DFT results

| Formula | Space group | Method | Alloy formation enthalpy from the P31c parent compounds Ge3N4 and Si3N4 [meV atom⁻¹] |
|---|---|---|---|
| triclinic Si3Ge9N16 | P1 | LDA | -0.119 |